Crystal & Space group & Case & Functional & Remark & Calculated occupied-unoccupied gap [eV] \\
\hline
trigonal In5GaTe2Se4 & P3m1 & neutral Se antisite on the Te site (SeTe) (site 2 of 2), 36-atom cell & HSE06@PBE & - & 0.191 \\
hexagonal Y4P2S3 & P-6m2 & Cl replacing S (ClS), 1 in 9 & LDA & - & 0.000 \\
monoclinic In2AlGaAs3Sb & Pm & - & LDA & - & 0.000 \\
hexagonal HgZnS2 & P63mc & Se replacing S (SeS) (next to 1 Hg and 3 Zn), 1 in 16 & LDA & - & 0.180 \\
trigonal InGa3Te2S2 & P3m1 & neutral H interstitial (H_i), 32-atom cell & PBE+D4 & - & 0.000 \\
trigonal Hg8S3Se3Te2 & P3m1 & Br replacing Se (BrSe) (site 3 of 3), 1 in 9 & LDA & - & 0.000 \\
Sc4InAl2GaN8 & P2/m & Ge substituting for Al, 1 in 4 & LDA & - & 0.000 \\
monoclinic Si2GeSn & Pm & Pb replacing Sn (PbSn) (next to 3 Ge and 1 Si), under +1.5% of biaxial strain in the (010) plane ({11-20} on the underlying hexagonal axes), 25% Pb & PBE & - & 0.000 \\
Sn3GeO8 & Pmm2 & neutral Sn vacancy (site 6 of 6), 24-atom cell & mBJ & - & 1.655 \\
SnSi11 & Cm & neutral Sn-on-Si antisite (site 7 of 11), 36-atom cell & PBEsol & - & 0.000 \\
In4Ga2PNAs4 & C222 & S substituting for As (site 2 of 2), 25% S & PBE+D3 & - & 0.000 \\
trigonal TiSn2Se6 & P-3m1 & As replacing Se (AsSe) (site 3 of 3), 1 in 24 & PBE+D3(BJ) & doubtful: the moment doesn't fit the electron count, so bands are partly filled on this k-mesh & 0.000 \\
Cd3Hg3Se2Te4 & P1 & Cl substituting for Se (site 1 of 2), 1 in 4 & r2SCAN+D3(BJ) & - & 0.000 \\
trigonal InGa3Te4 & P3m1 & As replacing Te (AsTe) (site 1 of 4), 25% As & HSE06 & - & 0.000 \\
rhombohedral GaAlSb2 & R3m & under +2.4% of biaxial strain in the (0001) plane ({111} on the underlying cubic axes) & AM05 & - & 0.000 \\
Bi5SbSe6 & P3m1 & - & vdW-DF-cx & - & 0.000 \\